Calculated properties

Within hybrid DFT (HSE06), NiCu [P63/mmc] is found to have a density of states within about 0.4 eV of the Fermi energy of 0.482 states/eV per atom.
Within DFT-LDA, a slab model of the (010) surface of caesium selenide (thickness t ≈ 10 Å) is found to have an E_vac − E_VBM of 2.89 eV.
Within DFT (PBEsol), a two-dimensional structure of tin nickel fluoride (Sn2NiF6) is found to have a largest on-site spin moment of 1.660 Bohr magnetons.
Within DFT (PBEsol), the (100) surface of Zn5STe4 [Imm2] (6.3 Å film) is found to have an electron affinity χ of 3.76 eV.
Mg4In5Ga intermetallic [P4/mmm] was studied in DFT (PBEsol), where its V/N equals 22.3 Å^3/atom.
Within rev-vdW-DF2, Ga2Te5 [Cmc21] is found to have a V/N of 32.1 Å^3/atom.
Within PET-OMat-S (machine-learned potential), Pd2AgSn2 intermetallic [P-3m1] (remark: without LO-TO splitting) is found to have a highest phonon wavenumber at q = 0 (without LO–TO splitting) of 176 cm-1.
The (11-20) face of potassium magnesium cadmium arsenide (KMg2Cd2As3) [R-3m] (6.6 Å thin film) was studied in SOGGA, where its E_vac − E_VBM equals 4.45 eV.
The (10-11) face of yttrium nickel germanide (YNi6Ge6) [P6/mmm] (11.5 Å thin film) was studied in HISS (remark: doubtful: it includes the strain energy of another functional's geometry), where its surface energy γ equals 1.38 J/m^2.
the (001) silver nickelate surface [C2/c] (5.0 Å thin film) was studied in hybrid DFT (HSE06), where its largest on-site spin moment equals 0.960 Bohr magnetons.
Within hybrid DFT (HSE06), Sr at the Y position in CaYIn6 intermetallic [P4/mmm] (1 out of 4) is found to have a density of states within about 0.4 eV of the Fermi energy of 0.411 states/eV per atom.
Within hybrid DFT (HSE06), CaNi4Ga6 intermetallic [P-6m2] is found to have a V/N of 14.8 Å^3/atom.